With r2SCAN, we obtain for tetragonal BaLaZr2O6 (No. 123) (with the lattice vectors of BaLaTi2O6) a DOS near E_F (about ±0.2 eV) of 0.294 states/eV per atom. With HSE06, we obtain for cubic Mn3Rh (No. 221) (+2.25% (001) biaxial strain, out-of-plane dimension fixed) a DOS near E_F (about ±0.2 eV) of 0.306 states/eV per atom, a spin polarisation in the vicinity of the Fermi level of -38.87 % and a maximum local spin moment of 3.889 Bohr magnetons. In experiments on unstrained Mn3Rh (cubic, Pm-3m), the ordered moment is 3.5 μB (for Mn, 4.2 K). Calculations on trigonal TaWMo2N4 (No. 164) (P = 6 GPa) with PBEsol yield a DOS near E_F (about ±0.2 eV) of 0.325 states/eV per atom. With LDA, we obtain for YCoIrGe2 (I-4m2) a DOS near E_F (about ±0.2 eV) of 0.476 states/eV per atom. Calculations on tetragonal CaGa3Al (No. 107) (P = 4 GPa) with r2SCAN yield a DOS near E_F (about ±0.2 eV) of 0.168 states/eV per atom. Calculations on orthorhombic Ga2Se2Te (No. 71) with HSE06 (remark: doubtful) yield a DOS near E_F (about ±0.2 eV) of 0.170 states/eV per atom. With r2SCAN+SOC, we obtain for hexagonal HfZr2 (No. 191) a DOS near E_F (about ±0.2 eV) of 0.708 states/eV per atom and an avg. Fermi velocity v_F of 3.634 10⁵ m/s. Calculations on cubic V3Cr (No. 225) with M06-SX yield a DOS near E_F (about ±0.2 eV) of 0.863 states/eV per atom and an avg. Fermi velocity v_F of 6.857 10⁵ m/s. Calculations on hexagonal HfRuP (No. 189) with r2SCAN (remark: doubtful: the average over energy may be far from the value at the Fermi level itself, and can even change the other way) yield a DOS near E_F (about ±0.2 eV) of 0.574 states/eV per atom. Calculations on orthorhombic ordered GaAs0.4Sb0.6 (No. 44) (with the lattice vectors of In5As2Sb3) with r2SCAN yield a DOS near E_F (about ±0.2 eV) of 0.028 states/eV per atom. Calculations on Ni2CuAl (I4/mmm) (-1% biaxial strain in the (001) plane) with mBEEF yield a DOS near E_F (about ±0.2 eV) of 0.330 states/eV per atom, an avg. Fermi velocity v_F of 6.706 10⁵ m/s, an E_strain of 1.398 meV/atom and a mean in-plane stress σ_∥ (positive = tensile) of -1.746 GPa. With LDA, we obtain for cubic Mo3Ni (No. 223) (with the lattice vectors of Ta3Ni) a DOS near E_F (about ±0.2 eV) of 1.263 states/eV per atom and a maximum local spin moment of 0.000 Bohr magnetons. With PBEsol, we obtain for orthorhombic ordered BaZn2AlSi0.5Ge0.5 (No. 38) (uniaxial [001] strain of -2.25%, laterally clamped) a DOS near E_F (about ±0.2 eV) of 0.370 states/eV per atom, an E_strain of 3.609 meV/atom and a tension-positive uniaxial stress of -2.492 GPa. With rSCAN, we obtain for NiCuSn4 (P4/mmm) (+1.2% shear strain between [110] and [001]) a DOS near E_F (about ±0.2 eV) of 0.342 states/eV per atom. With MS0, we obtain for Zr3Te (Pm-3m) a DOS near E_F (about ±0.2 eV) of 1.149 states/eV per atom. Calculations on trigonal ScPd2Mg2 (No. 164) with PBEsol yield a DOS near E_F (about ±0.2 eV) of 0.560 states/eV per atom, a Voigt–Reuss–Hill shear modulus of 32.42 GPa, a VRH-averaged elastic modulus E of 86.02 GPa, a C11 of 129.7 GPa, a C12 of 67.27 GPa and a C13 of 55.85 GPa. Calculations on tetragonal Sc2TiN3 (No. 139) with HSE06 yield a DOS near E_F (about ±0.2 eV) of 0.180 states/eV per atom, a Voigt–Reuss–Hill shear modulus of 184.7 GPa, a VRH-averaged elastic modulus E of 441.0 GPa, a C11 of 482.6 GPa, a C12 of 112.8 GPa and a C13 of 122.7 GPa. With PBEsol+SOC, we obtain for antiperovskite Sc3InN (Pm-3m) a DOS near E_F (about ±0.2 eV) of 0.460 states/eV per atom. Calculations on MgHf3N4 (Pm-3m) (+3.6% shear strain between [001] and [110]) with LAK yield a DOS near E_F (about ±0.2 eV) of 0.142 states/eV per atom, an E_strain of 8.104 meV/atom and a shearing stress (τ) of 6.384 GPa. With r2SCAN, we obtain for cubic InNiSn (No. 216) a DOS near E_F (about ±0.2 eV) of 0.345 states/eV per atom, an avg. Fermi velocity v_F of 9.949 10⁵ m/s, a Voigt–Reuss–Hill shear modulus of 44.86 GPa, a VRH-averaged elastic modulus E of 116.5 GPa, a C11 of 161.9 GPa and a C12 of 63.46 GPa. With TPSS, we obtain for tetragonal VTaMoRu (No. 99) a DOS near E_F (about ±0.2 eV) of 0.430 states/eV per atom and an avg. Fermi velocity v_F of 3.807 10⁵ m/s. Calculations on rhombohedral Lu2SnSe (No. 166) (with the lattice vectors of La2SnSe) with LDA (VWN) yield a DOS near E_F (about ±0.2 eV) of 0.224 states/eV per atom and an avg. Fermi velocity v_F of 4.420 10⁵ m/s. Calculations on hexagonal Li2AuCuTe2 (No. 187) with r2SCAN yield a DOS near E_F (about ±0.2 eV) of 0.020 states/eV per atom. With r2SCAN+rVV10, we obtain for trigonal ordered Zr0.5Ti0.5SeTe (No. 156) (uniaxial [11-20] strain of +0.5%) a DOS near E_F (about ±0.2 eV) of 0.275 states/eV per atom.